Computed values

## SnBiSbTe4, sheet, -1.5% biaxial strain in its plane
DFT (PBEsol) results
valence band maximum below the vacuum level: 4.82 eV

## Sb2Te3, freestanding sheet
HSE06 hybrid DFT results
valence band maximum below the vacuum level: 5.33 eV

## Ga5N2P2As (space group #160), -2% uniaxial strain along [0001]
DFT (PBE) results
a-axis length: 3.686 angstrom
lattice parameter c: 44.52 angstrom
volumetric mass density: 4.882 g/cm3
mean nearest-neighbour distance: 2.144 angstrom
shortest Ga–X distance (X in the first shell): 1.939 angstrom
distance from gallium to the furthest atom in its first coordination sphere: 2.431 angstrom

## CdSnS2 (space group #160)
PBE+D3(BJ) results
bulk modulus B_0: 26 GPa